DFT results

Calculations on Ce2 N6 Sr3 U1 (space group C2/m, No. 12) with r²SCAN yield an electrons per atom (filled shells, Ce 5d) of 1.6, a band centre from the Fermi level (filled shells, Ce 5d) of -3.03 eV, an electrons per atom (filled shells, Ce 4f) of 1.0, a band centre from the Fermi level (filled shells, Ce 4f) of -1.19 eV, an electrons per atom (filled shells, U 6d) of 1.9 and a band centre from the Fermi level (filled shells, U 6d) of -3.38 eV. With r²SCAN, we obtain for O12 W1 Y6 (space group R-3, No. 148) a distance to the next valence band of 0.00 eV.